Simulation summary

compound  space group  functional  real relative permittivity (n² − k²) at 633 nm  ε″(633 nm)
orthorhombic Sc3Ni3Ga  Cmcm  r²SCAN  -1.1  17
orthorhombic HgGeS  Pmmn  r²SCAN+rVV10  23  21
Y3Zn2In2  C2/m  r²SCAN  -4.3  10
tetragonal YFePd6  P4/mmm  r²SCAN  2.9  18
orthorhombic Sc5MgRh6  Immm  r²SCAN  -7.0  11
monoclinic Pd6CuAg2  C2/m  r²SCAN  -10  19
rhombohedral Sn2AsS  R-3m  r²SCAN  20  56
4H-gold  -  r²SCAN  -9.8  2.9
hexagonal FePd3  P63/mmc  r²SCAN  -10  34
rhombohedral SrCaIrAl  R3m  r²SCAN+rVV10  0.94  11
orthorhombic Ba8Pd3Au2  Cmmm  r²SCAN  -1.8  7.2
orthorhombic Cu3Zn  Imm2  r²SCAN  -20  10